At the DFT-r2SCAN level, the Tc3ReSc2(10-12) surface (space group P63/mmc) shows a surface energy of 2.48 J/m2.
According to DFT-r2SCAN, Ho6Ni2Ga (space group Immm) (remark: 4f moments left out) has a magnetic moment of 0.00 μB/atom.
At the DFT-r2SCAN level, thulium dihydride (space group Fm-3m) shows a least plasma energy over polarisations of 5.11 eV, a ratio of the second-greatest to the greatest of the three principal plasma energies of 1, a share of sunlight that a flat surface absorbs of 44 %, a transmittance of daylight through a film 200 nm thick of 36 %, a plasmonic quality −ε1/ε2 at 555 nm of 0.00 and a reflectance at 555 nm of 14 %.
According to DFT-r2SCAN, TaZr3Hf3GaO16 (space group P1) has a formation energy of -3.45 eV/atom.
At the DFT-r2SCAN level, the chalcopyrite BeSiP2(101) surface shows a surface energy of 1.29 J/m2.
According to DFT-r2SCAN, Hg3SeS2 (space group C2) has a density of 7.84 g/cm³, an energy above competing phases of 3 meV/atom and a cohesive energy of 1.87 eV/atom.
According to r²SCANh, Hf3RbCs2Ge3SbO16 (space group Cm) has a static dielectric constant of 8.1.
At the Meep, on r²SCAN with the gap of HSE06 level, SrMgNiH4 (space group P213) shows a wire-grid extinction ratio at 193 nm of 12.8 dB and a wire-grid transmittance at 193 nm of 46 %.
According to r²SCAN+rVV10, PbBiTeI3 (space group P-4m2) has a magnetic moment of 0.00 μB/atom.
According to DFT-r2SCAN, Ga3InN4 (space group Cm) has a volume of 12.4 Å³/atom.
According to DFT-HSE06, NiBiPb6TlSi6O21 (space group P-1) has a calculated least direct gap of 4.07 eV.
According to Boltzmann equation in r²SCAN+U, Bi3Ni2MnO3(PO4)3 (space group P-1) (temperature: 300) has a mean width of the phonons, as a share of their frequency, in r2SCAN+U at 300 K of 2.2 %.